Calculated properties

At the DFT-PBE level, ordered Cs0.5Rb1.5PtCl6 [No. 115] shows a speed of sound (shear waves, polycrystal) of 1.222 km s⁻¹ and a θD from elastic constants of 129.4 K.
According to GFN1-xTB (tight binding), C3GeSi5Sn [No. 8] has a speed of sound (shear waves, polycrystal) of 3.644 km s⁻¹ and a θD from elastic constants of 485.4 K.
According to MACE-MPA-0+D3(BJ) (machine-learned potential), ordered BaSnHf0.5Zr1.5O6 [No. 8] has a speed of sound (shear waves, polycrystal) of 3.244 km s⁻¹ and a θD from elastic constants of 437.5 K.
At the MACE-MPA-0 (machine-learned potential) level, BaSr2Ti3O9 [P3m1] shows a speed of sound (shear waves, polycrystal) of 3.356 km s⁻¹ and a θD from elastic constants of 477.5 K.
According to MACE-MPA-0 (machine-learned potential), ordered MgSi0.5Ge0.5O3 [No. 146] has a speed of sound (shear waves, polycrystal) of 4.912 km s⁻¹ and a θD from elastic constants of 768.5 K.
At the optB88-vdW level, ordered Sn0.5Si0.5C [No. 115] shows a speed of sound (shear waves, polycrystal) of 4.865 km s⁻¹ and a θD from elastic constants of 674.6 K.
At the PET-OMat-S (machine-learned potential) level, CoGe4Ni6PdSi4 [No. 8] shows a speed of sound (shear waves, polycrystal) of 2.852 km s⁻¹ and a θD from elastic constants of 402.6 K.
At the SevenNet-0 (machine-learned potential) level, BaCaO8Pt3 [No. 160] shows a speed of sound (shear waves, polycrystal) of 2.141 km s⁻¹ and a θD from elastic constants of 292.8 K.
According to DFT-PBEsol, Ga2InO6Sc [No. 146] has a speed of sound (shear waves, polycrystal) of 3.621 km s⁻¹ and a θD from elastic constants of 544.8 K.
According to MACE-MPA-0 (machine-learned potential), Cd4MgS5SeZn [No. 6] has a speed of sound (shear waves, polycrystal) of 1.991 km s⁻¹ and a θD from elastic constants of 227.1 K.
At the SevenNet-0 (machine-learned potential) level, Rb4ClF3 [Pm-3m] shows a speed of sound (shear waves, polycrystal) of 1.891 km s⁻¹ and a θD from elastic constants of 205.7 K.
According to PET-MAD-S 1.6 (machine-learned potential), Ta6C2N [P312] has a speed of sound (shear waves, polycrystal) of 2.927 km s⁻¹ and a θD from elastic constants of 406.9 K.
At the PET-OMat-S (machine-learned potential) level, ordered Ta0.5Nb0.5As0.5P0.5 [No. 8] shows a speed of sound (shear waves, polycrystal) of 3.278 km s⁻¹ and a θD from elastic constants of 423.2 K.
At the SevenNet-l3i5 (machine-learned potential) level, Ga2ScAlO6 [Cm] shows a speed of sound (shear waves, polycrystal) of 3.906 km s⁻¹ and a θD from elastic constants of 581.9 K.
At the PET-MAD-S 1.6 (machine-learned potential) level, ordered SrAl0.25In0.75Sn [No. 156] shows a speed of sound (shear waves, polycrystal) of 2.090 km s⁻¹ and a θD from elastic constants of 219.9 K.
At the PET-OMAD-S (machine-learned potential) level, Hf3Zr5C2N6 [Pm] shows a speed of sound (shear waves, polycrystal) of 3.893 km s⁻¹ and a θD from elastic constants of 563.9 K.
At the PET-MAD-S 1.6 (machine-learned potential) level, Ag3As2Ca3P [No. 174] shows a speed of sound (shear waves, polycrystal) of 2.707 km s⁻¹ and a θD from elastic constants of 324.9 K.
At the SevenNet-l3i5 (machine-learned potential) level, HfZrTi2VN5 [Imm2] shows a speed of sound (shear waves, polycrystal) of 3.830 km s⁻¹ and a θD from elastic constants of 582.7 K.
According to PET-OMat-S (machine-learned potential), AlIn5P6 [No. 6] has a speed of sound (shear waves, polycrystal) of 2.778 km s⁻¹ and a θD from elastic constants of 313.3 K.
At the GFN1-xTB (tight binding) level, ordered Pb3Cd0.5Hg0.5SeTe3 [No. 44] shows a speed of sound (shear waves, polycrystal) of 1.981 km s⁻¹ and a θD from elastic constants of 215.4 K.
According to PET-OMat-S (machine-learned potential), TaNb7C2N2 [Pm] has a speed of sound (shear waves, polycrystal) of 3.199 km s⁻¹ and a θD from elastic constants of 441.5 K.
At the PET-OMat-S (machine-learned potential) level, C4Si3W [No. 215] shows a speed of sound (shear waves, polycrystal) of 4.138 km s⁻¹ and a θD from elastic constants of 611.9 K.
At the DFT-PBEsol level, ordered In0.5Al0.25Ga0.25P0.25As0.75 [No. 25] shows a speed of sound (shear waves, polycrystal) of 2.648 km s⁻¹ and a θD from elastic constants of 301.6 K.
According to PET-OMAD-S (machine-learned potential), In2N12ScY9 [No. 12] has a speed of sound (shear waves, polycrystal) of 4.106 km s⁻¹ and a θD from elastic constants of 566.1 K.
At the PET-OMAD-S (machine-learned potential) level, ordered Zn0.5Hg0.5In2S4 [No. 216] shows a speed of sound (shear waves, polycrystal) of 2.057 km s⁻¹ and a θD from elastic constants of 245.6 K.
According to DFT-PBEsol, Ge2O6Ti [No. 5] has a speed of sound (shear waves, polycrystal) of 2.046 km s⁻¹ and a θD from elastic constants of 278.8 K.
At the PET-OMAD-S (machine-learned potential) level, ordered PdSi0.5Ge0.5 [No. 26] shows a speed of sound (shear waves, polycrystal) of 2.471 km s⁻¹ and a θD from elastic constants of 333.7 K.
According to MACE-MPA-0 (machine-learned potential), CoGe2Ni2Si4 [No. 44] has a speed of sound (shear waves, polycrystal) of 2.913 km s⁻¹ and a θD from elastic constants of 404.1 K.
At the PET-OMAD-S (machine-learned potential) level, AlGaIn4P6 [No. 8] shows a speed of sound (shear waves, polycrystal) of 2.803 km s⁻¹ and a θD from elastic constants of 324.6 K.
At the PET-OMat-S (machine-learned potential) level, Ge2Pd3Pt3Si [No. 6] shows a speed of sound (shear waves, polycrystal) of 1.731 km s⁻¹ and a θD from elastic constants of 234.0 K.
At the MACE-MPA-0 (machine-learned potential) level, Ge2O12SiSn3 [No. 3] shows a speed of sound (shear waves, polycrystal) of 1.992 km s⁻¹ and a θD from elastic constants of 258.0 K.
According to DFT-PBEsol, ordered Sn0.125Si0.375Ge0.5 [No. 215] has a speed of sound (shear waves, polycrystal) of 3.273 km s⁻¹ and a θD from elastic constants of 379.9 K.